Calculated properties

r2SCAN with half a core hole gives an O atom (neighbours Ga at 1.89 Å (which has 4 O), Ga at 1.92 Å (4 O), In at 2.20 Å (5 O), Zn at 2.20 Å (5 O); 2.54 Å from the defect) at an O vacancy (charge +2; the missing O was bonded to 3 In and 1 Ga; nearest metals Ga at 2.2 Å, In at 2.2 Å, In at 2.3 Å, In at 2.6 Å and Ga at 3.4 Å) in InGaZnO4 with an amorphous structure (1 eV broadening, energy scale calibrated to ZnO's measured peak) (remark: not checked against measurements; a learned potential made the glass) a peak cross-section of the O K-edge absorption (1st of 3 peaks) of 1.06 Mb, a peak cross-section of the O K-edge absorption (2nd of 3 peaks) of 1.08 Mb and a peak cross-section of the O K-edge absorption (3rd of 3 peaks) of 0.55 Mb.